## GaAlN$_2$ (space group P3m1, No. 156), biaxially strained by -1% in the (11$\bar{2}$0) plane
PET-MAD-S 1.6 (machine-learned potential) results
E$_{strained}$ − E$_{unstrained}$: 2.752 meV/atom
mean in-plane normal stress in the tension-positive convention: -4.064 GPa

## Mg$_2$GeSiN$_4$ (space group Pc, No. 7), +1.5% [010] uniaxial strain
PET-OMat-S (machine-learned potential) results
E$_{strained}$ − E$_{unstrained}$: 1.737 meV/atom
stress along the uniaxial loading direction (positive for tension): 3.335 GPa

## 39R-silicon carbide, biaxially strained by +1.5% in the (0001) plane
Tersoff (force field) results
E$_{strained}$ − E$_{unstrained}$: 8.355 meV/atom
mean in-plane normal stress in the tension-positive convention: 8.384 GPa

## tetragonal AlInGa6N8 (space group P-42m), -0.5% biaxial strain in the (001) plane
GFN1-xTB (tight binding) results
E$_{strained}$ − E$_{unstrained}$: 0.284 meV/atom
mean in-plane normal stress in the tension-positive convention: -0.696 GPa